r2SCAN+D4 gives La2RhBr2 (P-3m1) a G-modulus of 11 GPa and a tensile modulus of 30 GPa.
r2SCAN+U gives CuFe₂Li₃O₆ (C2/m, #12) a compression modulus of 131 GPa.